DFT results

* MgS in Pmmn, orthorhombic: r2SCAN with spin–orbit coupling valence spin splitting 0.00 meV, valence spin splitting coefficient α 0.00 eV Å, conduction spin splitting 0.00 meV, conduction spin splitting coefficient α 0.00 eV Å